cubic La2Hf2O7(110)/bcc Mo(110) interface | r2SCAN+rVV10 (remark: this method missed its lab check) | bulk static dielectric constant of the film material along the film normal: 24.9 | optical dielectric constant of the film's bulk crystal along the film normal: 4.33
hexagonal BN(0001)/cubic TaC(100) interface | r2SCAN+rVV10 (remark: this method missed its lab check) | bulk static dielectric constant of the film material along the film normal: 3.34 | optical dielectric constant of the film's bulk crystal along the film normal: 2.77
orthorhombic Si2N2O(110)/fcc Cu(100) interface | r2SCAN+rVV10 (remark: this method missed its lab check) | bulk static dielectric constant of the film material along the film normal: 5.92 | optical dielectric constant of the film's bulk crystal along the film normal: 3.20
pyrochlore La2Zr2O7(110)/bcc Mo(110) interface | r2SCAN+rVV10 (remark: this method missed its lab check) | bulk static dielectric constant of the film material along the film normal: 28.1 | optical dielectric constant of the film's bulk crystal along the film normal: 4.48
cubic SrF2(111)/hexagonal Ru(0001) interface | r2SCAN+rVV10 (remark: this method missed its lab check) | bulk static dielectric constant of the film material along the film normal: 6.49 | optical dielectric constant of the film's bulk crystal along the film normal: 2.18
tetragonal LaOBr(001)/1L-MoSe2 interface | r2SCAN+rVV10 (remark: this method missed its lab check) | bulk static dielectric constant of the film material along the film normal: 11.1 | optical dielectric constant of the film's bulk crystal along the film normal: 4.27
trigonal La2O3(0001)/fcc Pd(100) interface | r2SCAN+rVV10 (remark: this method missed its lab check) | bulk static dielectric constant of the film material along the film normal: 24.9 | optical dielectric constant of the film's bulk crystal along the film normal: 4.42
tetragonal LaOBr(001)/cubic Ir(100) interface | r2SCAN+rVV10 (remark: this method missed its lab check) | bulk static dielectric constant of the film material along the film normal: 11.1 | optical dielectric constant of the film's bulk crystal along the film normal: 4.27
cubic HfO2(111)/1L-MoTe2 interface | r2SCAN+rVV10 (remark: this method missed its lab check) | bulk static dielectric constant of the film material along the film normal: 31.9 | optical dielectric constant of the film's bulk crystal along the film normal: 4.93
R-3c AlF3(11-20) on monolayer WSe2 | r2SCAN+rVV10 (remark: this method missed its lab check) | bulk static dielectric constant of the film material along the film normal: 4.74 | optical dielectric constant of the film's bulk crystal along the film normal: 1.98
cubic HfO2(110) (distorted by relaxation)/cubic RuAl(110) interface | r2SCAN+rVV10 (remark: this method missed its lab check) | bulk static dielectric constant of the film material along the film normal: 31.9 | optical dielectric constant of the film's bulk crystal along the film normal: 4.93
Pca21 ZrO2(210) on P63/mmc Co(10-10) | r2SCAN+rVV10 (remark: this method missed its lab check) | bulk static dielectric constant of the film material along the film normal: 22.7 | optical dielectric constant of the film's bulk crystal along the film normal: 5.02